Task: estimate the DD-PBE0 result for CdGeBr₄ (C2/m, monoclinic).
Answer: calculated band-gap energy 3.6 eV

Task: estimate the DFT (PBEsol) result for TeS₃O₈ (C2, monoclinic).
Answer: E_f -1.1 eV atom⁻¹

Task: estimate the r2SCAN+SOC result for Ni₂GeS₄ (Fd-3m, cubic).
Answer: density of states N(E) averaged over approximately EF ± 0.4 eV 0.701 states/eV per atom

Task: estimate the DFT-LDA result for VPtGa (P6₃/mmc, hexagonal) (remark: not the ground state; doubtful).
Answer: density of states N(E) averaged over approximately EF ± 0.2 eV 1.002 states/eV per atom